Simulation summary

## S2Sb [P-3m1]
r2SCAN+rVV10 results
E_f: -0.15 eV per atom

## FeNbOsSb2Ta [Pmm2]
r2SCAN results
E_f: -0.27 eV per atom

## Sn4GePI [I-4]
r2SCANh results
E_f: -0.03 eV per atom

## AlSe6Si2 [I-42d]
r2SCAN+rVV10 results
E_f: -0.52 eV per atom

## BMo2 [I4/m]
r2SCAN results
E_f: -0.34 eV per atom
experiment: BMo2 (tetragonal, I4/mcm): formation enthalpy -106.8 kJ/mol

## PtRhTe3 [P63mc]
r2SCAN+D3 results
E_f: -0.36 eV per atom

## Ba6Gd2O18W3 [R-3]
r2SCAN results
E_f: -3.10 eV per atom

## Ba2Hf2O12Si3 [P212121]
r2SCAN results
E_f: -3.40 eV per atom

## AsS3Y4 [I4/mmm]
r2SCAN results
E_f: -2.17 eV per atom

## CrN [P63/mmc]
r2SCAN results
E_f: -0.84 eV per atom
experiment: CrN (Fm-3m): formation enthalpy -123.1 kJ/mol (298 K)

## Ac2O3 [Cmcm]
r2SCAN results
E_f: -3.60 eV per atom

## GeMn8SbTe4 [Cmmm]
r2SCAN results
E_f: -0.36 eV per atom